First-principles data

AlBaTe2F (P4/mmm, tetragonal) was studied in PET-MAD-S 1.6 (machine-learned potential) (remark: without LO-TO splitting), where its highest-frequency Γ mode without LO–TO splitting equals 223 cm^-1.
Ba4Se3 (R-3m, rhombohedral) was studied in HSE06 (remark: without LO-TO splitting), where its highest-frequency Γ mode without LO–TO splitting equals 139 cm^-1.
C12H4Br4O2 (P2_1/c, monoclinic) (at 2 GPa) was studied in HSE06+D3(BJ) (remark: without LO-TO splitting), where its highest-frequency Γ mode without LO–TO splitting equals 3256 cm^-1.
MgAu2SnS4 (P-42m) was studied in SevenNet-l3i5 (machine-learned potential) (remark: without LO-TO splitting), where its highest-frequency Γ mode without LO–TO splitting equals 286 cm^-1.
Ru3Cd2O8 (C2/m, monoclinic) was studied in PBEsol (remark: without LO-TO splitting), where its highest-frequency Γ mode without LO–TO splitting equals 712 cm^-1.
Within PBEsol, GaAl4N5 (I-4) (+3% uniaxial strain along [110], other dimensions held) (remark: without LO-TO splitting) is found to have a highest-frequency Γ mode without LO–TO splitting of 694 cm^-1.
Mg4BeS5 (R3m, rhombohedral) was studied in PET-OMat-S (machine-learned potential) (remark: without LO-TO splitting), where its highest-frequency Γ mode without LO–TO splitting equals 592 cm^-1.
RhZnSi2 (Pmmn, orthorhombic) was studied in PBEsol (remark: without LO-TO splitting), where its highest-frequency Γ mode without LO–TO splitting equals 459 cm^-1.
Within PET-OMat-S (machine-learned potential), FeRe (Pmma, orthorhombic) (remark: without LO-TO splitting) is found to have a highest-frequency Γ mode without LO–TO splitting of 246 cm^-1.
NiAu5P (P4/mmm, tetragonal) was studied in HSE06 (remark: without LO-TO splitting), where its highest-frequency Γ mode without LO–TO splitting equals 190 cm^-1.
Within PBEsol, Au3Ta5 (P4/mmm, tetragonal) (remark: without LO-TO splitting) is found to have a highest-frequency Γ mode without LO–TO splitting of 186 cm^-1.
Within PET-OMat-S (machine-learned potential), Al5Ga2As4Sb3 (R3m, rhombohedral) (remark: without LO-TO splitting) is found to have a highest-frequency Γ mode without LO–TO splitting of 359 cm^-1.
Within PBEsol, Na2GeMoN4 (I-4) (remark: without LO-TO splitting) is found to have a highest-frequency Γ mode without LO–TO splitting of 959 cm^-1.
Within rVV10, CCl3F3Si (C2/m, monoclinic) (at 3 GPa) (remark: without LO-TO splitting) is found to have a highest-frequency Γ mode without LO–TO splitting of 1150 cm^-1.
Within r²SCAN+D3(BJ)-ATM, 4H-GeC (P63mc) (-3% uniaxial strain along [0001]) (remark: without LO-TO splitting) is found to have a highest-frequency Γ mode without LO–TO splitting of 835 cm^-1.
C16H22O8 (P-1) (at 1 GPa) was studied in PET-OMat-S+D3(BJ) (machine-learned potential) (remark: without LO-TO splitting), where its highest-frequency Γ mode without LO–TO splitting equals 3093 cm^-1.
Within EAM (force field), Co4MoTi3 (R-3m, rhombohedral) (remark: without LO-TO splitting) is found to have a highest-frequency Γ mode without LO–TO splitting of 279 cm^-1.
WMn2Zn (P4/mmm) was studied in HSE06 (remark: doubtful; without LO-TO splitting), where its highest-frequency Γ mode without LO–TO splitting equals 239 cm^-1.
Zn2Cd2TeS3 (Cm, monoclinic) was studied in MACE-MPA-0 (machine-learned potential) (remark: without LO-TO splitting), where its highest-frequency Γ mode without LO–TO splitting equals 278 cm^-1.
Within PET-OMAD-S (machine-learned potential), Ga5AlN3As3 (P3m1) (remark: without LO-TO splitting) is found to have a highest-frequency Γ mode without LO–TO splitting of 686 cm^-1.
InSbSeTe2 (R3m, rhombohedral) was studied in PET-OMAD-S+D3(BJ) (machine-learned potential) (remark: without LO-TO splitting), where its highest-frequency Γ mode without LO–TO splitting equals 177 cm^-1.
SrMn2Al9 (P6/mmm) was studied in PET-OMat-S (machine-learned potential) (remark: doubtful: it relaxed to a cell whose proportions differ from the given one's by over 8%; without LO-TO splitting), where its highest-frequency Γ mode without LO–TO splitting equals 428 cm^-1.
Within rVV10, C14H10Br4FeS9 (P-1, triclinic) (remark: without LO-TO splitting) is found to have a highest-frequency Γ mode without LO–TO splitting of 3044 cm^-1.
Zr3HfO8 (Pmm2) (+1.5% shear strain between [100] and [010]) was studied in PBEsol (remark: without LO-TO splitting), where its highest-frequency Γ mode without LO–TO splitting equals 685 cm^-1.
ScNbO4 (scandium niobate) (I4_1/a, tetragonal) was studied in SevenNet-0 (machine-learned potential) (remark: without LO-TO splitting), where its highest-frequency Γ mode without LO–TO splitting equals 754 cm^-1.
Sr2FeWSe6 (Fm-3m) was studied in PET-OMat-S (machine-learned potential) (remark: without LO-TO splitting), where its highest-frequency Γ mode without LO–TO splitting equals 250 cm^-1.
Within MACE-MPA-0 (machine-learned potential), Al4RuIr5Ta2 (I4/mmm, tetragonal) (remark: without LO-TO splitting) is found to have a highest-frequency Γ mode without LO–TO splitting of 349 cm^-1.
Mn2FeSn3 (Cmmm) was studied in LDA (remark: without LO-TO splitting), where its highest-frequency Γ mode without LO–TO splitting equals 285 cm^-1.
In4AgAl3 (P4/mmm) was studied in PBEsol (remark: without LO-TO splitting), where its highest-frequency Γ mode without LO–TO splitting equals 212 cm^-1.
Within PBEsol, AgCuIn2 (P-6m2) (remark: without LO-TO splitting) is found to have a highest-frequency Γ mode without LO–TO splitting of 185 cm^-1.
Within PET-MAD-S 1.6 (machine-learned potential), NbInF5 (Imma, orthorhombic) (remark: without LO-TO splitting) is found to have a highest-frequency Γ mode without LO–TO splitting of 586 cm^-1.
Within PET-OMat-S (machine-learned potential), Nb5TiC3 (R3, rhombohedral) (remark: without LO-TO splitting) is found to have a highest-frequency Γ mode without LO–TO splitting of 634 cm^-1.